Computed values

Within r2SCAN+rVV10, a hexagonal SrAuP(11-20) slab (space group P-6m2) (10.6 Å thick film) is found to have a vacuum work function of 3.52 eV.
Within optB88-vdW, the (010) surface of Ca4AgCuN2 (space group Amm2) (7.0 Å film) is found to have a vacuum work function of 3.31 eV.
A slab model of the (100) surface of CaMgGa2Al (thickness: approx. 11 Å) was studied in DFT (r2SCAN), where its vacuum work function equals 3.97 eV.
A (001) film of Ta5Mo2 (about 14 Å thick ({310} on the underlying cubic axes)) was studied in DFT-LDA, where its vacuum work function equals 3.50 eV.
Within TM, a slab model of the (100) surface of Pt8Al (around 8 Å thick, {110} surface in the parent cubic setting) is found to have a vacuum work function of 5.19 eV.
a tetragonal LaPd6Te2(100) slab (space group I4mm) (8.2 Å thick film) was studied in DFT (PBEsol), where its vacuum work function equals 4.21 eV.
Within HISS, a slab model of the (001) surface of HfZr2Rh3 (approximately 15 Å thick, indexed in the unit cell of the ordered structure) is found to have a vacuum work function of 4.16 eV.
Within hybrid DFT (HSE06), a monoclinic Ag3Cu4(010) slab (space group Cm) (5.5 Å thick film) is found to have a vacuum work function of 4.16 eV.